First-principles data

Within r2SCAN, the (010) facet of nickel boride Ni2B (space group Cmce) (no spin) is found to have an E_vac − E_F of 5.3 eV.

Within r2SCAN, the τ1-Fe3Al3Si2(010) surface is found to have an E_vac − E_F of 4.7 eV.